First-principles data

* C7H4N2O2Se (space group P2_1): r²SCAN+rVV10 formation energy 0.08 eV per atom
* ordered Hf0.5Zr2.5Al (space group Pbam): r²SCAN formation energy -0.30 eV per atom
* Co9MnNb2 (space group P4/mmm): r²SCAN formation energy 0.03 eV per atom
* ZnCuLa (space group C2/m): r²SCAN formation energy -0.28 eV per atom